DFT results

When the etch step (*Ge)3Ge(NH2) + HF(g) → (*Ge)2GeF(NH2) + *GeH (HF breaking the Ge-Ge back bond) on Ge(111) terminated with one H per outermost Ge atom (1.25 nm² cell) is calculated with transition-state theory on ωB97M-V//r2SCAN+rVV10 (remark: r2SCAN+rVV10 missed its lab check on barriers; a higher saddle may lie on the way; a lower path may exist), the log10 of the rate of crossing the barrier in s⁻¹ (from the gas at 1 Torr, per free site, 25 °C) is -27.5, the log10 of the rate of crossing the barrier in s⁻¹ (from the gas at 1 Torr, per free site, 250 °C) is -14.5, the log10 of the rate of crossing the barrier in s⁻¹ (from the gas at 1 Torr, per free site, 600 °C) is -7.4, the log10 of the rate constant of crossing the barrier in s⁻¹ (from the adsorbed state, 25 °C) is -26.7, the log10 of the rate constant of crossing the barrier in s⁻¹ (from the adsorbed state, 250 °C) is -9.7 and the log10 of the rate constant of crossing the barrier in s⁻¹ (from the adsorbed state, 600 °C) is -0.6.

When the reaction O-Sn(tBu)(NMe2)2* + NH3 → O-Sn(tBu)(NH2)(NMe2)* + HNMe2 (co-reactant's ligand exchange; following O-H* + Sn(tBu)(NMe2)3 → O-Sn(tBu)(NMe2)2* + HNMe2; the grafted Sn is bonded to one O of the surface) on (101) surface of α-cristobalite SiO2 with 4.9 Q³ silanols per nm² (1.63 nm² cell) is calculated with transition-state theory on rev-vdW-DF2//r2SCAN+rVV10 (remark: r2SCAN+rVV10 missed its lab check on barriers; a lower path may exist), the log10 of the rate of crossing the barrier in s⁻¹ (from the gas at 1 Torr, per free site, 100 °C) is -1.4, the log10 of the rate of crossing the barrier in s⁻¹ (from the gas at 1 Torr, per free site, 200 °C) is -0.7, the log10 of the rate of crossing the barrier in s⁻¹ (from the gas at 1 Torr, per free site, 300 °C) is -0.3, the log10 of the rate of crossing the barrier in s⁻¹ (from the gas at 1 Torr, per free site, 400 °C) is 0.0, the log10 of the rate constant of crossing the barrier in s⁻¹ (from the adsorbed state, 100 °C) is 1.4 and the log10 of the rate constant of crossing the barrier in s⁻¹ (from the adsorbed state, 200 °C) is 3.6.

We ran transition-state theory on HSE06-D3(BJ)//r2SCAN+rVV10 on the etch step (*Si)GeBr3 + HBr(g) → *SiH + GeBr4(g) (HBr breaking the last Ge-Si back bond) on Si(111) with a single hydrogen atom chemisorbed on each first-layer silicon atom (1.15 nm² cell) (remark: r2SCAN+rVV10 missed its lab check on barriers) and found that its log10 of the rate of crossing the barrier in s⁻¹ (from the gas at 1 Torr, per free site, 25 °C) is -30.5, its log10 of the rate of crossing the barrier in s⁻¹ (from the gas at 1 Torr, per free site, 250 °C) is -16.2, its log10 of the rate of crossing the barrier in s⁻¹ (from the gas at 1 Torr, per free site, 600 °C) is -8.4, its log10 of the rate constant of crossing the barrier in s⁻¹ (from the adsorbed state, 25 °C) is -25.9, its log10 of the rate constant of crossing the barrier in s⁻¹ (from the adsorbed state, 250 °C) is -9.6 and its log10 of the rate constant of crossing the barrier in s⁻¹ (from the adsorbed state, 600 °C) is -0.9.

We ran transition-state theory on HSE06-D3(BJ)//r2SCAN+rVV10 with a ωB97M-V cluster correction on the etch step (*N)SiCl3 + HF(g) → *NH + SiCl3F(g) (HF breaking the last Si-N back bond; once the site has reacted with 2 HCl) on β-Si3N4(0001) with 6.0 Cl and 6.0 NH per nm² (1.50 nm² cell) (remark: r2SCAN+rVV10 missed its lab check on barriers; a higher saddle may lie on the way; includes the strain of a crowded layer) and found that its log10 of the rate of crossing the barrier in s⁻¹ (from the gas at 1 Torr, per free site, 25 °C) is -9.5, its log10 of the rate of crossing the barrier in s⁻¹ (from the gas at 1 Torr, per free site, 250 °C) is -4.5, its log10 of the rate of crossing the barrier in s⁻¹ (from the gas at 1 Torr, per free site, 600 °C) is -1.8, its log10 of the rate constant of crossing the barrier in s⁻¹ (from the adsorbed state, 25 °C) is -2.6 and its log10 of the rate constant of crossing the barrier in s⁻¹ (from the adsorbed state, 250 °C) is 3.6.